DFT results

Crystal	Space group	Method	Wavelength of the dip in reflectivity [nm]	Reflectivity at the dip [%]
Y2Pt2Si3	Cmcm	r2SCAN meta-GGA	520	44